## Fe2Ni2Cu (space group C2/m)
r²SCAN results
field gradient Vzz (Fe): -1.40 ×10²¹ V/m²
field gradient's asymmetry (Fe): 0.47
field gradient Vzz (Ni): -1.92 ×10²¹ V/m²
field gradient's asymmetry (Ni): 0.07
quadrupole coupling size (Ni): 7.54 MHz
highest NQR line (Ni): 3.77 MHz